ωB97X-D3(BJ) gives gaseous WSF2⁺ (doublet, cation of: difluorosulfidotungsten) a Hirshfeld charge of the tungsten atom of 1.02 e, a Hirshfeld charge of the sulfur atom of 0.16 e, a net charge on each F atom from Hirshfeld population analysis of -0.09 e, an unpaired spin population on tungsten from Hirshfeld analysis of 1.06, an unpaired spin population on sulfur from Hirshfeld analysis of -0.08 and a Hirshfeld spin population per F atom of 0.01.
r²SCAN-D4//ωB97X-D3(BJ) predicts that dissociative electron attachment to gas-phase WHF₄ yielding F⁻ and WHF₃ (remark: not checked against measurements) has a thermodynamic energy threshold E_thr at 0 K of 1.84 eV.
DFT (LDA) predicts that w-Al₀.₆₇Sc₀.₃₃N:Ga with Ga at 8.33% of cation sites (cell and ions relaxed to zero stress, single Al₂₈Sc₁₆Ga₄N₄₈ SQS cell) (remark: the same calculation in r2SCAN+rVV10 missed its lab check) has a kt2 (electromechanical coupling) of 24.4 %.
DFT-r2SCAN predicts that the intrinsic stacking fault on (111) in BN (space group F-43m) has a fault energy per unit area of 208 mJ/m² and an unrelaxed fault energy of 224 mJ/m².
harmonic transition-state theory on rev-vdW-DF2 predicts that Mo(OH)Cl* dissociation to MoCl* + OH* on β-Mo₂N(001) (Mo/N termination) (remark: this method missed its lab check on barriers) has a log10 k_fwd (s⁻¹) at 200 °C of 2.2, a log10 k_fwd (s⁻¹) at 300 °C of 4.3, a log10 k_fwd (s⁻¹) at 400 °C of 5.7 and a log10(k_rev/s⁻¹) at 300 °C, per site at unit coverages of 9.7.
r²SCAN+rVV10 predicts that tin-alloyed rutile TiO₂ containing 1 Sn in place of Ti per 8 formula units ((110) epi layer, fully strained to RuO₂, sp. gr. C2/m) (remark: not checked against measurements) has a strain energy E_strain relative to the zero-stress cell of 70.6 meV per formula unit, a ⟨σ_∥⟩ (tension positive) of 2.1 GPa, an in-plane strain ε_∥ applied via the basal lattice parameter (> 0 for tension) of -3.12 % and an in-plane misfit strain from the c lattice constant (tensile positive) of 4.13 %.
DFT-r2SCAN gives an Si2=N• dangling bond near the Si₃N₄/polar GaN interfaces (1.8 Å into the amorphous Si3N4 from interface 2, the N face, (000-1), of GaN against Si3N4, total charge +1, reaction: among the atoms of N-H + H on an anion, a step that breaks N-H, N-Si and N-H and forms N-H, N-Si and N-H) (remark: one path at one site in one model; a more direct path may be much lower; more than one step, with one saddle converged; only H's modes are counted; not checked against measurements) a ΔE_ZPE‡ (forward, H) of -0.154 eV, a ΔE_ZPE‡ (forward, D) of -0.109 eV, a zero-point contribution to the barrier of the back reaction with hydrogen of -0.145 eV, a zero-point vibrational energy correction to the reverse activation barrier, deuterium isotope of -0.102 eV, a zero-point vibrational energy (ZPVE) correction to the energy of reaction, with H of -0.009 eV and a ZPE correction to the reaction energy (D) of -0.006 eV.
r²SCAN+rVV10 gives the reaction Si-O + H2O → Si-OH + H-O of one molecule with one Si-O bond in CaMgSi₂O₆ with an amorphous structure (at one 1.91 Å bond selected for low product energy, attacked Si coordinated by 5 O, leaving O by 2 Si and 1 Mg, its other bonds at 93° and 138° to the breaking bond) (remark: a learned potential made the glass; other bonds change too; the highest of 2 saddles) a transition-state ΔZPE with respect to the free molecule and the bare glass of 0.04 eV.
r²SCAN + T-matrix and Boltzmann transport predicts that the Cr_Si defect in 4H-SiC (space group P6₃mc) (4H, Si(h) site, neutral charge state, 2 unpaired electrons, defect concentration 1×10²⁰ cm⁻³) (remark: this method missed its lab check; leaves out scattering by the defect's spin or reorientation) has an average phonon-defect scattering rate at 2 THz of 0.13 ns⁻¹, an average phonon-defect scattering rate at 3 THz of 0.77 ns⁻¹, an average phonon-defect scattering rate at 4 THz of 3.3 ns⁻¹, an average phonon-defect scattering rate at 6 THz of 87 ns⁻¹, an average phonon-defect scattering rate at 8 THz of 120 ns⁻¹ and an average phonon-defect scattering rate at 12 THz of 64 ns⁻¹.
HSE06 ΔSCF gives an O atom (bonded to 2 Si at 1.62 to 1.64 Å with an angle of 123°; 0.4 Å from the defect's centre; 1.4 Å into the amorphous Si4O5N2 from the interface) at an N vacancy (charge 0; spin moment 1 μB; 1.0 Å into the amorphous Si4O5N2 from the interface) in a stack of Si4O5N2 on Si(001) (remark: atoms' shifts narrowly missed their lab check; one small model of the interface; the mean of any spin-split line; atoms move off their sites) an O 1s core-level shift relative to the same atom in the defect-free structure of 0.88 eV.
DFT-r2SCAN gives hydrogen interstitial (H_i) in amorphous In-Ga oxide with In:Ga = 2:1 (q = -1, hydroxyl site: O coordinated by In (2.10 Å), In (2.17 Å), next O 2.09 Å away from H) (remark: a learned potential made the glass; this method's wavenumbers just missed their lab check) an O-H stretching mode frequency (harmonic) of 3721 cm⁻¹, an interatomic distance of the O–H bond of 0.966 angstrom and a Bader charge of H of 0.56 e.
rev-vdW-DF2 gives C36 TaZn2 (space group P63/mmc) (remark: not checked against measurements) a heat of formation at 298 K from harmonic phonons of -0.086 eV per atom.
HISS gives Ru on Zr's site in monoclinic ZrO2 (space group P21/c) (net spin 1 μB at charge -3 and 0 μB at charge -4, in a metastable form at charge -4) (remark: one charge is never the lowest (negative U); it has rearranged away from the named sites; this method missed its lab check) a charge-state transition level (3-/4-) referenced to the VBM of 5.96 eV and a charge-state transition level (3-/4-) under the CBM of 0.17 eV.
ωB97M-V//ωB97X-D3(BJ) predicts that the gas-phase dissociation nBuNH2 → nBu + NH2 (parent molecule: butylamine) (remark: not checked against measurements) has a bond cleavage energy at 0 K of 3.61 eV.
DFT-r2SCAN gives a Zn atom (bonded to 4 O; to 5 O without the defect; 2.79 Å from the defect) at an O vacancy (charge 0; the missing O was bonded to 1 In, 1 Ga and 1 Zn; nearest metals In at 1.7 Å, Zn at 2.0 Å, Ga at 2.1 Å, Zn at 2.8 Å and Ga at 3.1 Å) in InGaZnO₄ quenched into the amorphous state at 3 K ps⁻¹ (remark: not checked against measurements; a learned potential made the glass; it may ionize in a larger cell; with the core hole its sign may differ) an initial-state zinc 1s core-electron binding energy minus its mean value in the film without defects of 0.34 eV and a ΔE_B(Zn 1s, initial state) with respect to the same site in the defect-free cell of 0.16 eV.
r²SCAN + Landauer transport predicts that Al substituting for Ni at the Σ7 (321)[-111] symmetric tilt grain boundary in CsCl-type NiAl (1.09 solute atoms per nm²) (remark: this method missed its lab check on pure metals' clean boundaries; may not be converged) has an excess specific resistance relative to the clean boundary of 0.043 fΩ m², a RA of 0.782 fΩ m², an average electron reflection coefficient of 44.9 % and a Landauer conductance per unit area of 0.5747 ×10¹⁵ S/m².